DFT results

According to DFT-r2SCAN, ZrCu₂Cd in Fm3̄m has a mean atoms-in-molecules (AIM) charge on Zr of 1.49 e, a mean atoms-in-molecules (AIM) charge on Cu of -0.64 e and a mean atoms-in-molecules (AIM) charge on Cd of -0.21 e. At the DFT-r2SCAN level, TiWN2 in P4/mmm shows a mean atoms-in-molecules (AIM) charge on Ti of 1.77 e, a mean atoms-in-molecules (AIM) charge on W of 1.81 e and a mean atoms-in-molecules (AIM) charge on N of -1.79 e. According to DFT-r2SCAN, BaLaAu₂ in Pmn2₁ has a mean atoms-in-molecules (AIM) charge on Ba of 1.18 e, a mean atoms-in-molecules (AIM) charge on La of 1.49 e and a mean atoms-in-molecules (AIM) charge on Au of -1.34 e. According to DFT-r2SCAN, Y₆Ag₃Al in P2₁/m has a mean atoms-in-molecules (AIM) charge on Y of 1.34 e, a mean atoms-in-molecules (AIM) charge on Ag of -1.95 e and a mean atoms-in-molecules (AIM) charge on Al of -2.22 e. At the r²SCAN+rVV10 level, CsTb₂Ag₃Te₅ in Cmcm shows a mean atoms-in-molecules (AIM) charge on Cs of 0.77 e, a mean atoms-in-molecules (AIM) charge on Ag of 0.12 e, a mean atoms-in-molecules (AIM) charge on Tb of 1.77 e and a mean atoms-in-molecules (AIM) charge on Te of -0.93 e. According to DFT-r2SCAN, WMo2 in Cmcm has a mean atoms-in-molecules (AIM) charge on W of -0.17 e and a mean atoms-in-molecules (AIM) charge on Mo of 0.09 e. According to DFT-r2SCAN, BaLaNi₂As₂ in P3̄m1 has a mean atoms-in-molecules (AIM) charge on Ba of 1.25 e, a mean atoms-in-molecules (AIM) charge on La of 1.58 e, a mean atoms-in-molecules (AIM) charge on Ni of -0.30 e and a mean atoms-in-molecules (AIM) charge on As of -1.12 e. According to DFT-r2SCAN, Ac₂(CN₂)NCl in Cmmm has a mean atoms-in-molecules (AIM) charge on Ac of 2.13 e, a mean atoms-in-molecules (AIM) charge on C of 1.74 e, a mean atoms-in-molecules (AIM) charge on N of -1.72 e and a mean atoms-in-molecules (AIM) charge on Cl of -0.83 e. According to r²SCAN+rVV10, C₈H₉I₃O₂Te in P1̄ has a mean atoms-in-molecules (AIM) charge on C of 0.20 e, a mean atoms-in-molecules (AIM) charge on H of 0.06 e, a mean atoms-in-molecules (AIM) charge on O of -1.18 e, a mean atoms-in-molecules (AIM) charge on Te of 0.86 e and a mean atoms-in-molecules (AIM) charge on I of -0.21 e. At the DFT-r2SCAN level, Rb₂(H₃PO₄)(SeO₄) in Pc shows a mean atoms-in-molecules (AIM) charge on Rb of 0.91 e, a mean atoms-in-molecules (AIM) charge on H of 0.67 e, a mean atoms-in-molecules (AIM) charge on P of 3.87 e, a mean atoms-in-molecules (AIM) charge on Se of 2.95 e and a mean atoms-in-molecules (AIM) charge on O of -1.33 e. According to r²SCAN+U, Ca3Mn2WO9 in P21/c has a mean atoms-in-molecules (AIM) charge on Ca of 1.61 e, a mean atoms-in-molecules (AIM) charge on Mn of 1.83 e, a mean atoms-in-molecules (AIM) charge on W of 3.18 e and a mean atoms-in-molecules (AIM) charge on O of -1.30 e. According to r²SCAN+rVV10, Cs₂Li₂PuS₄ in C2/m has a mean atoms-in-molecules (AIM) charge on Cs of 0.79 e, a mean atoms-in-molecules (AIM) charge on Li of 0.87 e, a mean atoms-in-molecules (AIM) charge on Pu of 1.97 e and a mean atoms-in-molecules (AIM) charge on S of -1.32 e. According to r²SCAN+rVV10, Rb₂NbBr₆ in I4/mmm has a mean atoms-in-molecules (AIM) charge on Rb of 0.87 e, a mean atoms-in-molecules (AIM) charge on Nb of 1.97 e and a mean atoms-in-molecules (AIM) charge on Br of -0.62 e. According to DFT-r2SCAN, BaPdAuGaSn in P4/nmm has a mean atoms-in-molecules (AIM) charge on Ba of 1.31 e, a mean atoms-in-molecules (AIM) charge on Pd of -0.72 e, a mean atoms-in-molecules (AIM) charge on Au of -1.07 e, a mean atoms-in-molecules (AIM) charge on Ga of 0.30 e and a mean atoms-in-molecules (AIM) charge on Sn of 0.17 e. At the r²SCAN+U level, V₃O₄F₂ in P1̄ shows a mean atoms-in-molecules (AIM) charge on V of 2.08 e, a mean atoms-in-molecules (AIM) charge on O of -1.18 e and a mean atoms-in-molecules (AIM) charge on F of -0.77 e. At the r²SCAN+rVV10 level, ZnTiF₆·6H₂O in R3̄ shows a mean atoms-in-molecules (AIM) charge on Zn of 1.47 e, a mean atoms-in-molecules (AIM) charge on Ti of 2.55 e, a mean atoms-in-molecules (AIM) charge on O of -1.24 e, a mean atoms-in-molecules (AIM) charge on H of 0.64 e and a mean atoms-in-molecules (AIM) charge on F of -0.72 e. According to DFT-r2SCAN, Ti₆ZnSn in P6̄m2 has a mean atoms-in-molecules (AIM) charge on Ti of 0.53 e, a mean atoms-in-molecules (AIM) charge on Zn of -1.23 e and a mean atoms-in-molecules (AIM) charge on Sn of -1.94 e. According to DFT-r2SCAN, K₂SrGeO₄ in I4̄ has a mean atoms-in-molecules (AIM) charge on K of 0.84 e, a mean atoms-in-molecules (AIM) charge on Sr of 1.59 e, a mean atoms-in-molecules (AIM) charge on Ge of 2.38 e and a mean atoms-in-molecules (AIM) charge on O of -1.41 e. At the r²SCAN+rVV10 level, Ba₃In₂As₄ in Pnnm shows a mean atoms-in-molecules (AIM) charge on Ba of 1.33 e, a mean atoms-in-molecules (AIM) charge on In of 0.65 e and a mean atoms-in-molecules (AIM) charge on As of -1.33 e. According to DFT-r2SCAN, Pd₉PtAg₂ in P4/mmm has a mean atoms-in-molecules (AIM) charge on Pd of -0.01 e, a mean atoms-in-molecules (AIM) charge on Pt of -0.20 e and a mean atoms-in-molecules (AIM) charge on Ag of 0.15 e. According to DFT-r2SCAN, Ca₂Ru₂Ga in Immm has a mean atoms-in-molecules (AIM) charge on Ca of 1.31 e, a mean atoms-in-molecules (AIM) charge on Ru of -1.16 e and a mean atoms-in-molecules (AIM) charge on Ga of -0.30 e. At the r²SCAN+rVV10 level, Ba₂SiTe₂Se₂ in P2₁/m shows a mean atoms-in-molecules (AIM) charge on Ba of 1.46 e, a mean atoms-in-molecules (AIM) charge on Si of 1.63 e, a mean atoms-in-molecules (AIM) charge on Te of -0.99 e and a mean atoms-in-molecules (AIM) charge on Se of -1.28 e. According to DFT-r2SCAN, Ca₃Pd₅Zn₆ in Pmmn has a mean atoms-in-molecules (AIM) charge on Ca of 1.40 e, a mean atoms-in-molecules (AIM) charge on Pd of -0.94 e and a mean atoms-in-molecules (AIM) charge on Zn of 0.08 e. According to DFT-r2SCAN, ScNbO4 in C2/m has a mean atoms-in-molecules (AIM) charge on Sc of 2.13 e, a mean atoms-in-molecules (AIM) charge on Nb of 2.86 e and a mean atoms-in-molecules (AIM) charge on O of -1.25 e. According to DFT-r2SCAN, Pd₄Zn₅Al in C2/m has a mean atoms-in-molecules (AIM) charge on Pd of -0.83 e, a mean atoms-in-molecules (AIM) charge on Zn of 0.32 e and a mean atoms-in-molecules (AIM) charge on Al of 1.73 e. At the r²SCAN+rVV10 level, LiAg₂RhBr₆ in R3 shows a mean atoms-in-molecules (AIM) charge on Li of 0.91 e, a mean atoms-in-molecules (AIM) charge on Ag of 0.52 e, a mean atoms-in-molecules (AIM) charge on Rh of 0.72 e and a mean atoms-in-molecules (AIM) charge on Br of -0.44 e. According to DFT-r2SCAN, K₂Cu₄Am₄S₉ in C2/m has a mean atoms-in-molecules (AIM) charge on K of 0.83 e, a mean atoms-in-molecules (AIM) charge on Cu of 0.48 e, a mean atoms-in-molecules (AIM) charge on Am of 1.66 e and a mean atoms-in-molecules (AIM) charge on S of -1.14 e. At the DFT-r2SCAN level, Ta₃Co₃C in Fd3̄m shows a mean atoms-in-molecules (AIM) charge on Ta of 1.23 e, a mean atoms-in-molecules (AIM) charge on Co of -0.53 e and a mean atoms-in-molecules (AIM) charge on C of -2.12 e. According to DFT-r2SCAN, TlPdCl₃ in Pm3̄m has a mean atoms-in-molecules (AIM) charge on Tl of 0.81 e, a mean atoms-in-molecules (AIM) charge on Pd of 0.81 e and a mean atoms-in-molecules (AIM) charge on Cl of -0.54 e. According to DFT-r2SCAN, BaRh₂GeAs in I4mm has a mean atoms-in-molecules (AIM) charge on Ba of 1.32 e, a mean atoms-in-molecules (AIM) charge on Rh of -0.39 e, a mean atoms-in-molecules (AIM) charge on Ge of -0.13 e and a mean atoms-in-molecules (AIM) charge on As of -0.40 e. According to DFT-r2SCAN, Ti₂Co₄Ga₃ in P3̄m1 has a mean atoms-in-molecules (AIM) charge on Ti of 1.34 e, a mean atoms-in-molecules (AIM) charge on Co of -0.57 e and a mean atoms-in-molecules (AIM) charge on Ga of -0.13 e. At the DFT-r2SCAN level, YbNi₂Ge in P6₃/mmc shows a mean atoms-in-molecules (AIM) charge on Yb of 1.42 e, a mean atoms-in-molecules (AIM) charge on Ni of -0.53 e and a mean atoms-in-molecules (AIM) charge on Ge of -0.36 e.